DFT results

high-temperature BaSiO$_{3}$ | HSE06 | minimum vertical separation between the two lowest conduction bands near the CBM (HSE06, up to 5 eV) 1.10 eV
CaNd2Al2O7 (I4/mmm) | HSE06 (remark: without spin-orbit coupling) | minimum vertical separation between the two lowest conduction bands near the CBM (HSE06, up to 5 eV) 1.57 eV